Task: estimate the MS-B86bl result for ordered Pt₃Si₀.₅Ge₀.₅ [I4̄2m, No. 121] (remark: doubtful: it includes the strain energy of another functional's geometry).
Answer: formation energy referenced to the I4/mcm phases of Pt₃Ge and Pt₃Si 3.368 meV per atom